DFT results

formula  symmetry  system  method  ratio of the maximum n-type power factor along the best axis to the worst-axis power factor at the same carrier concentration (AMSET, 600 K)  zT_max (n-type, 600 K, assumed κ_lat)  deformation potential constant E1 for electrons [eV]  AMSET input high-frequency relative permittivity  static dielectric constant used in AMSET  polar phonon effective energy ħω_eff [meV]
Sc2SeS2  Immm  temperature: 600, carriers: electrons, doping: 19  r²SCAN  1.9  0.44  3.2  7.6  18.4  43
tetragonal BeCu2SiS4  I-42m  temperature: 600, carriers: electrons, doping: 19  r²SCAN  3.1  0.71  1.6  6.6  8.6  61